{"compound": "rhombohedral Al5Ga2As2Sb5", "space_group": "#160", "system": "uniaxial strain ε = +1.2% along [0001]", "method": "DFT (PBEsol)", "calculated band gap E_g [eV]": 0.26}
{"compound": "orthorhombic PdNiFe2", "space_group": "#65", "system": "keeping the Fe2PtPd lattice", "method": "r2SCAN meta-GGA", "calculated band gap E_g [eV]": 0.00}
{"compound": "rhombohedral CsClF6", "space_group": "#166", "system": "uniaxial strain ε = -2% along [11-20]", "method": "HSE06 hybrid DFT", "calculated band gap E_g [eV]": 4.62}
{"compound": "Mg2MnI6", "space_group": "C2/m", "system": "on the lattice of Mg2CaI6", "method": "DSH", "calculated band gap E_g [eV]": 4.85}